Computed values

1. β-Si3N4 (P63/m), interstitial N, net spin 1 μB at charge -2 and 0 μB at charge -3, in a metastable form at charge -2: HSE06 + one-dimensional multiphonon theory (remark: one charge is never the lowest (negative U); an unsure charge correction; from an extrapolated curve; other routes probably dominate; such values missed their lab check badly, and real capture can be far faster) direct multiphonon capture cross-section at 300 K (hole capture at charge -3) 4.1e-17 cm², direct multiphonon capture cross-section at 150 K (hole capture at charge -3) 5e-17 cm², direct multiphonon capture cross-section at 450 K (hole capture at charge -3) 5.6e-17 cm², direct multiphonon capture coefficient at 300 K (hole capture at charge -3) 4.7e-10 cm³/s, activation energy of the capture cross-section near 300 K (hole capture at charge -3) 0.01 eV
2. monoclinic HfO2 (P21/c), Ag on Hf's site, net spin 0 μB at charge +1 and 1 μB at charge 0: HSE06 + one-dimensional multiphonon theory (remark: one charge is never the lowest (negative U); the carrier changes its orbital on the way; one vibration describes it poorly; the host also self-traps holes; from an extrapolated curve; such values missed their lab check badly, and real capture can be far faster) direct multiphonon capture cross-section at 300 K (hole capture at charge 0) 6.6e-22 cm², direct multiphonon capture cross-section at 450 K (hole capture at charge 0) 2e-20 cm², direct multiphonon capture coefficient at 300 K (hole capture at charge 0) 4.4e-15 cm³/s, activation energy of the capture cross-section near 300 K (hole capture at charge 0) 0.25 eV
3. 3C-silicon carbide (F-43m), point defect Ni_Si, net spin 2 μB at charge 0 and 3 μB at charge -1: r2SCAN + one-dimensional multiphonon theory with HSE06 coupling (remark: other routes probably dominate; such values missed their lab check badly, and real capture can be far faster) direct multiphonon capture cross-section at 300 K (electron capture at charge 0) 6.4e-18 cm²
4. InGaZnO4 (P2/m), vacancy of Zn, with its cations ordered, net spin 1 μB at charge -1 and 0 μB at charge -2: r2SCAN + one-dimensional multiphonon theory with HSE06 coupling (remark: one charge is never the lowest (negative U); from an extrapolated curve; near or past the s-wave limit, so it only shows fast capture; such values missed their lab check badly, and real capture can be far faster) direct multiphonon capture cross-section at 300 K (hole capture at charge -2) 2.3e-13 cm²
5. wurtzite gallium nitride (P6_3mc), (Mn_Ga–V_Ga) defect complex, net spin 3 μB at charge -2 and 4 μB at charge -3: DD-r2SCAN + one-dimensional multiphonon theory with HSE06 coupling (remark: such values missed their lab check badly, and real capture can be far faster) direct multiphonon capture cross-section at 300 K (electron capture at charge -2) 9.3e-20 cm²
6. monoclinic ZrO2 (P21/c), Co on Zr's site, net spin 5 μB at charge 0 and 4 μB at charge -1: DD-r2SCAN + one-dimensional multiphonon theory with HSE06 coupling (remark: the host also self-traps holes; from an extrapolated curve; near or past the s-wave limit, so it only shows fast capture; such values missed their lab check badly, and real capture can be far faster) direct multiphonon capture cross-section at 300 K (hole capture at charge -1) 6.6e-13 cm²
7. low quartz (silica), (F_i–H_i) defect complex, net spin 1 μB at charge -1 and 0 μB at charge -2: DD-r2SCAN + one-dimensional multiphonon theory with HSE06 coupling (remark: one charge is never the lowest (negative U); the pair isn't bound at some charges; the repulsion is overstated; such values missed their lab check badly, and real capture can be far faster) direct multiphonon capture cross-section at 300 K (electron capture at charge -1) 7.7e-19 cm²
8. diamond cubic silicon, (As_Si–V_Si) defect complex, net spin 1 μB at charge 0 and 0 μB at charge -1: r2SCAN + one-dimensional multiphonon theory with HSE06 coupling (remark: the spin is unsure; a lower electronic state was found; such values missed their lab check badly, and real capture can be far faster) direct multiphonon capture cross-section at 300 K (electron capture at charge 0) 2.9e-14 cm²
9. monoclinic gallium oxide, point defect Te_O, on the O site with 3 Ga neighbours at a mean 1.91 Å, net spin 1 μB at charge +1 and 0 μB at charge 0: r2SCAN + one-dimensional multiphonon theory with HSE06 coupling (remark: one charge is never the lowest (negative U); other routes probably dominate; depends on where the coupling is taken; such values missed their lab check badly, and real capture can be far faster) direct multiphonon capture cross-section at 300 K (electron capture at charge +1) 4.6e-16 cm²
10. α-alumina (R-3c), point defect Rh_Al, net spin 1 μB at charge -1 and 2 μB at charge -2: HSE06 + one-dimensional multiphonon theory (remark: the carrier changes its orbital on the way; such values missed their lab check badly, and real capture can be far faster) direct multiphonon capture cross-section at 300 K (electron capture at charge -1) 4.4e-17 cm², direct multiphonon capture cross-section at 150 K (electron capture at charge -1) 1.2e-17 cm², direct multiphonon capture cross-section at 450 K (electron capture at charge -1) 7.6e-17 cm², direct multiphonon capture coefficient at 300 K (electron capture at charge -1) 8.3e-10 cm³/s, activation energy of the capture cross-section near 300 K (electron capture at charge -1) 0.04 eV